formula & symmetry & functional & result \\
\hline
Cs2TiCl6 & Fm-3m, No. 225 & r2SCAN and r2SCAN+rVV10 & clamped-ion dielectric permittivity ε(∞) 3.17; ε_ion 2.65; refractive index (RI) 1.78; Δn 0.000; below-gap reflectance 0.079; optical polarizability 26.2 Å³ per formula unit \\
YSbS3 & P21/m, No. 11 & r2SCAN and r2SCAN+rVV10 & clamped-ion dielectric permittivity ε(∞) 9.18; ε_ion 17.5; refractive index (RI) 3.03; Δn 0.376; below-gap reflectance 0.254; optical polarizability 20.1 Å³ per formula unit \\
La5Mo4O16 & P1, No. 1 & HSE06 & clamped-ion dielectric permittivity ε(∞) 5.46; refractive index (RI) 2.34; Δn 0.151; below-gap reflectance 0.161; optical polarizability 47.7 Å³ per formula unit \\
PbC12N4H10Cl2 & P-1, No. 2 & r2SCAN and r2SCAN+rVV10 & clamped-ion dielectric permittivity ε(∞) 3.42; ε_ion 3.08; refractive index (RI) 1.85; Δn 0.554; below-gap reflectance 0.089; optical polarizability 38.5 Å³ per formula unit \\
SrSiAs2 & I-42d, No. 122 & r2SCAN and r2SCAN+rVV10 & clamped-ion dielectric permittivity ε(∞) 9.52; ε_ion 7.05; refractive index (RI) 3.09; Δn 0.241; below-gap reflectance 0.261; optical polarizability 17.7 Å³ per formula unit \\
Nd2TeS2 & P-3m1, No. 164 & HSE06 & clamped-ion dielectric permittivity ε(∞) 6.76; refractive index (RI) 2.60; Δn 0.019; below-gap reflectance 0.198; optical polarizability 22.6 Å³ per formula unit \\
Zn2SnSiAs4 & I-4 & HSE06 & clamped-ion dielectric permittivity ε(∞) 11.1; refractive index (RI) 3.33; Δn 0.021; below-gap reflectance 0.290; optical polarizability 34.3 Å³ per formula unit \\
monoclinic NaSbS2 & C2/c, No. 15 & HSE06 & clamped-ion dielectric permittivity ε(∞) 6.55; refractive index (RI) 2.56; Δn 0.575; below-gap reflectance 0.192; optical polarizability 15.1 Å³ per formula unit \\